Simulation summary

We ran DFT (r2SCAN) on the point defect Al_Zn (next to 2 Pt and 1 Zn) in orthorhombic Y2PtZn3 in No. 25 (1 out of 24) and found that its substitution energy E_sub is -0.24 eV.
When the point defect P_C (next to 3 Nb and 3 W) in trigonal ordered Ta1.5Nb1.5WC2 in No. 156 (1 out of 16) is calculated with DFT-PBEsol, the substitution energy E_sub is 1.77 eV.
When the point defect Ga_Sn (site 3 of 6) in monoclinic Sn6Ge3Si5 in No. 8 (1 out of 18) is calculated with SOGGA (remark: doubtful: it includes the strain energy of another functional's geometry), the substitution energy E_sub is -0.28 eV.
We ran hybrid DFT (HSE06) on Tl substituting for In (site 1 of 2) in ThIn2PbTe4 in P2/m (1 in 8) (remark: doubtful: it includes the strain energy of another functional's geometry) and found that its substitution energy E_sub is -0.42 eV.
We ran DFT (r2SCAN) on the point defect F_O (6-fold site) in antiferrodistortive SrTiO3 (1 out of 24) and found that its substitution energy E_sub is -0.58 eV.
When the point defect Au_Pd in tetragonal Hf2PdAg3 in No. 99 (1 out of 4) is calculated with AM05 (remark: doubtful: it includes the strain energy of another functional's geometry), the substitution energy E_sub is 0.38 eV.
When the point defect La_Ca in monoclinic BaCaMg in No. 12 (1 out of 12) is calculated with DFT (r2SCAN), the substitution energy E_sub is 0.43 eV.
When the point defect Zr_W in tetragonal TaWGeSi3 in No. 99 (1 out of 4) is calculated with DFT (r2SCAN), the substitution energy E_sub is -0.33 eV.
We ran r2SCAN+rVV10 on the point defect Li_Ni in orthorhombic NiCuSn2 in No. 51 (1 out of 8) and found that its substitution energy E_sub is 0.15 eV.
We ran PET-MAD-S 1.6 (machine-learned potential) on the point defect Si_In in monoclinic Ti3InN in No. 12 (1 out of 6) and found that its substitution energy E_sub is -0.71 eV.
When the point defect Zn_In in orthorhombic PdNiIn4 in No. 69 (1 out of 16) is calculated with DFT (r2SCAN), the substitution energy E_sub is 0.19 eV.
When Y substituting for Rh in TiRh3 in Pm-3m (1 in 24) is calculated with hybrid DFT (HSE06), the substitution energy E_sub is 1.18 eV.
When the point defect Fe_Si in orthorhombic Ir2Si in No. 62 (1 out of 8) is calculated with hybrid DFT (HSE06), the substitution energy E_sub is 1.44 eV.
We ran hybrid DFT (HSE06) on Zr substituting for Ti in LiNbO3-type MgTiO3 in R3c (1 in 8) (remark: doubtful: it includes the strain energy of another functional's geometry) and found that its substitution energy E_sub is -0.62 eV.
We ran DFT (r2SCAN) on Sc substituting for Ti (site 2 of 2) in La4Ti3O12 in R-3 (1 in 6) and found that its substitution energy E_sub is 2.21 eV.
When the point defect Br_O in rhombohedral BaTiO3 in No. 160 (1 out of 21) is calculated with DFT (r2SCAN), the substitution energy E_sub is 5.00 eV.